| Compound | Symmetry | Theory | Remark | low-frequency dielectric constant |
|---|---|---|---|---|
| Ga5In2P7 | R3m | PBEsol | doubtful | 13 |